Simulation summary

AlCoCu2 [R3m] | MACE-MPA-0 (machine-learned potential) | ΔEf: -0.02 eV/atom
O8P2Te [Pnnm], relaxed from the Pnnm structure | DFT (r2SCAN) (remark: doubtful: it includes the strain energy of another functional's geometry) | ΔEf: -1.69 eV/atom
Bi2NbO6 [Pbca] | DFT (LDA) (remark: doubtful: it includes the strain energy of another functional's geometry) | ΔEf: -2.00 eV/atom
BN2Sb [Amm2] | rev-vdW-DF2 | ΔEf: -0.30 eV/atom